Relaxed structures from a DFT study of V on Si's site at the 90° Shockley partial in Si (Fd-3m)

They can include metastable forms and reference structures, such as a clean host or a free molecule. Learned potentials proposed many of the starting structures, and made any amorphous part.

The defect in the dipole's cell (Si575V, net moment 1 μB), relaxed in r2SCAN:
576
Lattice="18.8433 -18.9121 -0.0004 21.0148 18.9121 -0.0003 0 0 15.3992" pbc="T T T"
Si 16.462 -12.982 0.041
Si 23.084 -12.991 0.047
Si 18.676 -12.197 0.038
Si 25.257 -12.158 0.042
Si 11.934 -9.839 0.028
Si 18.643 -9.837 0
Si 14.173 -9.04 -0.002
Si 7.473 -6.648 0.048
Si 9.705 -5.781 0.046
Si 30.742 3.395 0.042
Si 30.728 5.809 0.032
Si 32.957 6.676 0.041
Si 26.259 9.055 0.005
Si 21.787 9.851 0.001
Si 28.495 9.866 0.028
Si 15.164 12.173 0.033
Si 21.751 12.212 0.037
Si 17.339 13.001 0.035
Si 23.966 13 0.047
Si 21.004 -16.15 0.097
Si 16.563 -15.342 0.077
Si 9.694 -3.366 0.068
Si 31.836 -2.944 0.071
Si 5.062 -2.746 0.106
Si 35.369 2.768 0.081
Si 8.648 2.896 0.131
Si 4.338 3.568 0.101
Si 17.237 15.352 0.084
Si 23.865 15.36 0.087
Si 19.414 16.162 0.088
Si 37.956 -0.39 0.159
Si 2.473 0.404 0.184
Si 35.709 0.411 0.197
Si 31.538 -0.649 0.339
Si 4.731 -0.391 0.257
Si 9.088 0.618 0.534
Si 29.378 -0.592 1.252
Si 11.36 0.628 1.427
Si 15.756 -0.393 1.698
Si 26.444 -3.564 1.827
Si 13.152 -3.468 1.827
Si 19.916 -3.537 1.842
Si 15.455 -2.737 1.826
Si 22.158 -2.736 1.844
Si 22.515 -0.394 1.813
Si 18.022 0.396 1.766
Si 24.837 0.367 1.822
Si 18.298 2.745 1.824
Si 11.778 2.909 1.788
Si 20.536 3.548 1.84
Si 13.993 3.597 1.808
Si 14.055 5.936 1.848
Si 15.3 -9.829 1.927
Si 21.95 -9.842 1.924
Si 28.52 -9.799 1.873
Si 17.531 -9.049 1.919
Si 24.147 -9.033 1.916
Si 30.727 -6.773 1.873
Si 17.566 -6.685 1.881
Si 24.172 -6.687 1.88
Si 19.8 -5.897 1.877
Si 26.379 -5.908 1.858
Si 13.088 -5.848 1.88
Si 28.642 -2.799 1.86
Si 25.026 2.727 1.859
Si 27.324 3.457 1.87
Si 27.358 5.849 1.89
Si 20.639 5.908 1.874
Si 29.607 6.644 1.948
Si 16.26 6.705 1.87
Si 22.873 6.696 1.886
Si 9.687 6.797 1.866
Si 16.28 9.05 1.908
Si 22.901 9.061 1.92
Si 11.899 9.819 1.873
Si 25.132 9.848 1.931
Si 18.476 9.855 1.917
Si 17.691 -16.14 2.014
Si 19.889 -15.348 2.015
Si 13.102 -13.003 1.97
Si 19.787 -12.992 1.97
Si 15.326 -12.2 1.96
Si 21.985 -12.197 1.966
Si 10.818 -9.015 1.954
Si 10.829 -6.612 1.958
Si 32.909 -5.972 1.966
Si 6.317 -5.883 1.98
Si 32.842 -3.641 2.037
Si 6.242 -3.511 2.018
Si 34.978 -2.756 2.015
Si 8.464 -2.646 2.03
Si 31.976 2.679 1.988
Si 5.437 2.768 2.037
Si 34.192 3.537 1.993
Si 7.567 3.658 2.043
Si 7.508 5.99 1.973
Si 29.613 9.045 1.951
Si 18.436 12.209 1.957
Si 25.105 12.22 1.966
Si 20.634 13.004 1.966
Si 20.527 15.361 2.009
Si 22.725 16.154 2.019
Si 1.4 -0.399 2.104
Si 34.661 -0.401 2.146
Si 39.004 0.411 2.094
Si 5.801 0.421 2.207
Si 32.4 0.338 2.256
Si 8.083 -0.31 2.394
V 28.465 0.215 3.326
Si 12.38 -0.302 3.422
Si 14.677 0.407 3.597
Si 12.028 -2.643 3.744
Si 19.103 -0.399 3.694
Si 21.366 0.404 3.703
Si 15.004 2.751 3.724
Si 10.775 3.757 3.739
Si 18.637 -9.844 3.85
Si 25.223 -9.829 3.845
Si 20.851 -9.054 3.844
Si 27.419 -9.053 3.8
Si 14.178 -9.034 3.848
Si 14.204 -6.656 3.81
Si 20.882 -6.698 3.807
Si 27.415 -6.734 3.787
Si 29.627 -6.04 3.787
Si 16.458 -5.895 3.8
Si 23.096 -5.902 3.803
Si 29.623 -3.731 3.775
Si 23.201 -3.551 3.775
Si 16.559 -3.533 3.757
Si 25.42 -2.773 3.765
Si 18.822 -2.748 3.759
Si 25.976 -0.478 3.765
Si 28.494 2.657 3.801
Si 21.628 2.756 3.76
Si 17.227 3.54 3.75
Si 23.893 3.539 3.766
Si 17.328 5.897 3.789
Si 23.983 5.904 3.804
Si 10.781 6.062 3.779
Si 12.999 6.742 3.776
Si 19.544 6.699 3.801
Si 26.236 6.673 3.811
Si 12.999 9.063 3.796
Si 19.572 9.058 3.837
Si 26.26 9.056 3.849
Si 15.195 9.839 3.837
Si 21.787 9.85 3.848
Si 21.004 -16.152 3.948
Si 16.548 -15.348 3.931
Si 16.453 -12.988 3.893
Si 23.082 -12.994 3.897
Si 18.669 -12.203 3.889
Si 25.255 -12.163 3.891
Si 11.941 -9.827 3.878
Si 7.475 -6.651 3.899
Si 9.707 -5.782 3.896
Si 9.696 -3.367 3.918
Si 31.707 -2.782 3.919
Si 35.35 2.761 3.938
Si 30.773 3.448 3.888
Si 30.747 5.843 3.878
Si 32.969 6.694 3.89
Si 28.497 9.863 3.878
Si 15.159 12.173 3.881
Si 21.751 12.211 3.885
Si 17.333 13.005 3.885
Si 23.966 13 3.895
Si 17.23 15.358 3.932
Si 23.866 15.36 3.936
Si 19.408 16.163 3.94
Si 5.063 -2.747 3.955
Si 31.007 -0.497 4.033
Si 37.928 -0.392 4.027
Si 2.473 0.402 4.036
Si 8.649 2.896 3.981
Si 4.338 3.566 3.951
Si 4.732 -0.392 4.107
Si 35.665 0.404 4.077
Si 9.093 0.618 4.384
Si 11.364 0.629 5.276
Si 28.569 -0.682 5.442
Si 15.755 -0.393 5.547
Si 22.426 -0.391 5.627
Si 18.021 0.395 5.611
Si 24.693 0.381 5.574
Si 11.78 2.91 5.637
Si 28.518 -9.8 5.722
Si 30.727 -6.787 5.714
Si 17.559 -6.691 5.731
Si 24.145 -6.72 5.735
Si 26.351 -5.974 5.723
Si 19.792 -5.903 5.727
Si 13.088 -5.848 5.73
Si 26.391 -3.648 5.699
Si 13.152 -3.468 5.677
Si 19.901 -3.543 5.691
Si 28.611 -2.986 5.725
Si 15.454 -2.737 5.675
Si 22.136 -2.74 5.688
Si 18.296 2.744 5.671
Si 24.995 2.733 5.681
Si 20.533 3.548 5.685
Si 27.29 3.49 5.68
Si 13.995 3.597 5.657
Si 14.055 5.935 5.696
Si 20.638 5.908 5.721
Si 27.345 5.87 5.737
Si 16.261 6.704 5.718
Si 22.871 6.698 5.73
Si 9.687 6.796 5.715
Si 11.901 9.809 5.72
Si 13.086 -13.015 5.822
Si 19.781 -12.998 5.82
Si 15.314 -12.21 5.812
Si 21.979 -12.208 5.816
Si 21.938 -9.856 5.775
Si 15.293 -9.837 5.778
Si 17.525 -9.055 5.77
Si 24.134 -9.058 5.769
Si 10.817 -9.017 5.805
Si 10.829 -6.613 5.809
Si 6.318 -5.883 5.829
Si 32.889 -5.941 5.787
Si 32.808 -3.595 5.826
Si 31.934 2.668 5.842
Si 7.508 5.989 5.822
Si 29.604 6.638 5.799
Si 16.28 9.049 5.754
Si 29.612 9.042 5.805
Si 22.901 9.062 5.767
Si 25.132 9.849 5.777
Si 18.476 9.855 5.765
Si 18.435 12.21 5.803
Si 25.106 12.22 5.813
Si 20.634 13.003 5.814
Si 17.688 -16.143 5.862
Si 19.886 -15.353 5.863
Si 6.244 -3.511 5.867
Si 34.954 -2.75 5.852
Si 8.466 -2.646 5.879
Si 39.003 0.408 5.94
Si 5.438 2.768 5.886
Si 34.164 3.522 5.851
Si 7.568 3.658 5.893
Si 20.526 15.359 5.855
Si 22.724 16.152 5.867
Si 1.4 -0.401 5.953
Si 34.47 -0.42 5.954
Si 32.101 0.286 6.013
Si 5.804 0.421 6.056
Si 8.086 -0.31 6.243
Si 12.382 -0.301 7.272
Si 27.88 0.342 7.438
Si 14.678 0.408 7.447
Si 19.089 -0.399 7.548
Si 25.636 -0.412 7.54
Si 27.42 -6.753 7.648
Si 29.641 -6.085 7.645
Si 16.553 -3.537 7.608
Si 23.181 -3.547 7.623
Si 18.815 -2.75 7.611
Si 25.398 -2.766 7.611
Si 12.028 -2.642 7.594
Si 21.345 0.408 7.556
Si 28.374 2.672 7.614
Si 15.004 2.752 7.575
Si 21.619 2.759 7.608
Si 17.228 3.538 7.599
Si 23.883 3.542 7.608
Si 10.777 3.757 7.589
Si 17.329 5.894 7.636
Si 10.782 6.062 7.628
Si 13.001 6.74 7.627
Si 19.543 6.698 7.649
Si 13 9.06 7.646
Si 16.45 -12.992 7.742
Si 23.081 -12.997 7.747
Si 18.666 -12.207 7.738
Si 25.254 -12.168 7.743
Si 11.928 -9.845 7.729
Si 18.633 -9.847 7.7
Si 25.222 -9.836 7.698
Si 20.847 -9.057 7.694
Si 27.421 -9.069 7.657
Si 14.168 -9.046 7.699
Si 14.198 -6.664 7.66
Si 20.875 -6.699 7.659
Si 7.475 -6.649 7.749
Si 16.453 -5.9 7.651
Si 23.087 -5.902 7.655
Si 9.706 -5.781 7.746
Si 29.65 -3.788 7.653
Si 30.718 3.38 7.748
Si 30.712 5.799 7.737
Si 23.978 5.908 7.651
Si 26.228 6.685 7.663
Si 32.945 6.667 7.742
Si 19.572 9.057 7.684
Si 26.256 9.064 7.701
Si 15.192 9.849 7.675
Si 21.787 9.85 7.696
Si 28.495 9.865 7.729
Si 15.151 12.19 7.706
Si 21.752 12.21 7.732
Si 17.33 13.008 7.728
Si 23.967 12.999 7.743
Si 21.004 -16.154 7.795
Si 16.543 -15.353 7.777
Si 9.697 -3.366 7.768
Si 31.761 -2.875 7.8
Si 5.064 -2.747 7.803
Si 37.882 -0.396 7.839
Si 35.343 2.757 7.78
Si 8.651 2.896 7.83
Si 4.338 3.564 7.801
Si 17.221 15.362 7.769
Si 23.868 15.358 7.783
Si 19.401 16.163 7.779
Si 2.478 0.402 7.88
Si 35.59 0.389 7.864
Si 4.736 -0.392 7.955
Si 31.264 -0.595 8.129
Si 9.094 0.618 8.235
Si 11.367 0.629 9.128
Si 29.047 -0.639 9.156
Si 15.753 -0.393 9.4
Si 26.419 -3.604 9.536
Si 13.151 -3.469 9.527
Si 19.894 -3.544 9.545
Si 28.63 -2.915 9.528
Si 15.453 -2.738 9.527
Si 22.126 -2.741 9.545
Si 22.378 -0.389 9.499
Si 18.017 0.396 9.469
Si 24.619 0.413 9.48
Si 18.294 2.746 9.523
Si 24.966 2.756 9.542
Si 11.781 2.91 9.489
Si 20.531 3.549 9.538
Si 27.263 3.502 9.545
Si 13.996 3.597 9.509
Si 14.056 5.937 9.549
Si 15.293 -9.836 9.628
Si 21.943 -9.85 9.624
Si 28.522 -9.809 9.578
Si 17.524 -9.055 9.62
Si 24.139 -9.047 9.617
Si 30.739 -6.803 9.578
Si 17.556 -6.692 9.582
Si 24.158 -6.704 9.582
Si 32.912 -5.98 9.65
Si 19.788 -5.903 9.579
Si 26.363 -5.94 9.564
Si 13.086 -5.85 9.581
Si 20.635 5.909 9.572
Si 27.335 5.879 9.589
Si 16.262 6.704 9.563
Si 22.869 6.698 9.582
Si 9.688 6.789 9.568
Si 16.28 9.049 9.593
Si 22.899 9.063 9.618
Si 11.906 9.797 9.577
Si 18.477 9.854 9.612
Si 25.129 9.852 9.63
Si 18.435 12.209 9.646
Si 17.687 -16.143 9.706
Si 19.886 -15.352 9.71
Si 13.09 -13.012 9.671
Si 19.783 -12.996 9.669
Si 15.317 -12.207 9.661
Si 21.981 -12.204 9.665
Si 10.815 -9.019 9.655
Si 10.828 -6.614 9.659
Si 6.316 -5.882 9.679
Si 32.852 -3.647 9.706
Si 6.242 -3.511 9.717
Si 34.981 -2.757 9.712
Si 8.465 -2.646 9.729
Si 31.954 2.667 9.7
Si 5.438 2.766 9.736
Si 34.176 3.528 9.697
Si 7.568 3.656 9.743
Si 7.508 5.986 9.674
Si 29.596 6.637 9.652
Si 29.61 9.042 9.655
Si 25.104 12.222 9.664
Si 20.634 13.002 9.66
Si 20.526 15.359 9.697
Si 22.724 16.151 9.711
Si 1.389 -0.402 9.783
Si 38.986 0.406 9.756
Si 34.595 -0.411 9.852
Si 5.804 0.42 9.905
Si 32.31 0.319 9.988
Si 8.085 -0.31 10.092
Si 12.384 -0.302 11.126
Si 28.046 0.324 11.129
Si 25.757 -0.398 11.338
Si 14.682 0.407 11.304
Si 25.424 -2.742 11.45
Si 12.028 -2.642 11.445
Si 19.082 -0.398 11.411
Si 21.332 0.411 11.432
Si 28.402 2.665 11.446
Si 15.006 2.752 11.427
Si 10.777 3.755 11.44
Si 18.639 -9.84 11.549
Si 25.225 -9.83 11.546
Si 27.422 -9.057 11.503
Si 14.17 -9.043 11.549
Si 20.854 -9.049 11.544
Si 14.198 -6.663 11.511
Si 20.884 -6.691 11.507
Si 27.424 -6.738 11.49
Si 29.641 -6.058 11.487
Si 16.453 -5.899 11.502
Si 23.098 -5.889 11.501
Si 29.651 -3.754 11.468
Si 16.553 -3.536 11.46
Si 23.202 -3.533 11.469
Si 18.813 -2.749 11.466
Si 21.612 2.762 11.466
Si 17.23 3.541 11.453
Si 23.872 3.552 11.475
Si 17.328 5.899 11.488
Si 23.973 5.915 11.508
Si 10.783 6.059 11.481
Si 13 6.74 11.482
Si 19.545 6.697 11.503
Si 26.224 6.688 11.518
Si 13.002 9.061 11.506
Si 19.571 9.057 11.536
Si 15.202 9.826 11.527
Si 21.787 9.847 11.549
Si 21.003 -16.153 11.643
Si 16.556 -15.344 11.626
Si 16.458 -12.985 11.59
Si 23.082 -12.995 11.596
Si 18.672 -12.2 11.588
Si 25.255 -12.164 11.592
Si 11.931 -9.842 11.578
Si 7.474 -6.649 11.599
Si 9.706 -5.782 11.596
Si 9.696 -3.366 11.618
Si 31.782 -2.895 11.648
Si 35.361 2.765 11.63
Si 30.733 3.391 11.594
Si 4.337 3.565 11.649
Si 30.72 5.807 11.586
Si 32.952 6.672 11.591
Si 26.254 9.067 11.552
Si 28.494 9.865 11.579
Si 15.174 12.155 11.561
Si 21.749 12.209 11.583
Si 17.343 12.998 11.58
Si 23.964 12.999 11.594
Si 17.247 15.351 11.622
Si 23.863 15.359 11.633
Si 19.421 16.161 11.631
Si 5.06 -2.747 11.652
Si 37.952 -0.392 11.7
Si 2.466 0.401 11.72
Si 35.704 0.409 11.735
Si 8.649 2.895 11.681
Si 4.727 -0.392 11.799
Si 31.333 -0.612 11.992
Si 9.091 0.617 12.085
Si 29.085 -0.608 12.959
Si 11.363 0.627 12.978
Si 15.758 -0.393 13.259
Si 22.443 -0.386 13.338
Si 18.026 0.396 13.335
Si 24.713 0.405 13.302
Si 11.78 2.908 13.339
Si 28.521 -9.8 13.425
Si 30.731 -6.771 13.43
Si 17.563 -6.687 13.431
Si 24.168 -6.693 13.429
Si 19.796 -5.898 13.427
Si 26.374 -5.923 13.409
Si 13.087 -5.848 13.431
Si 26.445 -3.584 13.376
Si 13.152 -3.468 13.379
Si 19.907 -3.538 13.392
Si 28.658 -2.882 13.364
Si 15.454 -2.737 13.379
Si 22.144 -2.733 13.39
Si 18.296 2.746 13.379
Si 24.989 2.753 13.388
Si 20.535 3.547 13.4
Si 27.284 3.494 13.382
Si 13.995 3.596 13.359
Si 14.056 5.935 13.401
Si 20.637 5.907 13.428
Si 27.344 5.873 13.432
Si 16.262 6.705 13.419
Si 22.872 6.694 13.443
Si 9.687 6.796 13.417
Si 11.899 9.82 13.429
Si 13.099 -13.004 13.519
Si 19.788 -12.992 13.518
Si 15.325 -12.201 13.51
Si 21.986 -12.198 13.515
Si 15.298 -9.831 13.477
Si 21.949 -9.844 13.473
Si 10.816 -9.017 13.505
Si 17.53 -9.05 13.47
Si 24.145 -9.038 13.466
Si 10.828 -6.613 13.509
Si 32.927 -6.009 13.491
Si 6.315 -5.881 13.529
Si 32.886 -3.688 13.534
Si 31.972 2.678 13.545
Si 34.191 3.537 13.546
Si 7.508 5.989 13.523
Si 29.601 6.64 13.501
Si 16.281 9.05 13.456
Si 29.612 9.043 13.504
Si 22.9 9.06 13.473
Si 25.13 9.849 13.484
Si 18.478 9.853 13.466
Si 18.439 12.207 13.504
Si 25.103 12.221 13.516
Si 20.636 13.002 13.514
Si 17.697 -16.139 13.558
Si 19.893 -15.347 13.561
Si 6.24 -3.51 13.566
Si 35.001 -2.764 13.555
Si 8.463 -2.646 13.578
Si 1.409 -0.399 13.645
Si 39.019 0.413 13.626
Si 5.435 2.768 13.585
Si 7.566 3.658 13.592
Si 20.529 15.358 13.555
Si 22.726 16.152 13.567
Si 34.669 -0.409 13.679
Si 32.415 0.341 13.788
Si 5.795 0.42 13.753
Si 8.079 -0.31 13.941
Si 12.378 -0.303 14.974
Si 28.101 0.336 14.956
Si 25.814 -0.396 15.201
Si 14.673 0.407 15.151
Si 27.428 -6.725 15.338
Si 29.635 -6.011 15.346
Si 23.105 -5.884 15.349
Si 29.656 -3.689 15.336
Si 16.561 -3.534 15.309
Si 23.215 -3.527 15.316
Si 18.826 -2.747 15.315
Si 25.439 -2.734 15.291
Si 12.026 -2.643 15.294
Si 19.126 -0.399 15.264
Si 21.404 0.4 15.289
Si 28.415 2.676 15.295
Si 15.003 2.75 15.276
Si 21.636 2.754 15.32
Si 17.226 3.541 15.304
Si 23.903 3.527 15.337
Si 10.775 3.756 15.289
Si 17.328 5.898 15.341
Si 10.781 6.061 15.329
Si 12.999 6.743 15.328
Si 25.228 -9.824 15.395
Si 20.857 -9.046 15.393
Si 27.425 -9.046 15.352
Si 14.202 -6.66 15.36
Si 20.89 -6.687 15.356
Si 16.458 -5.896 15.351
Si 23.986 5.896 15.363
Si 19.543 6.699 15.354
Si 26.238 6.67 15.371
Si 13 9.065 15.351
Si 19.572 9.058 15.388
Si 15.197 9.838 15.387
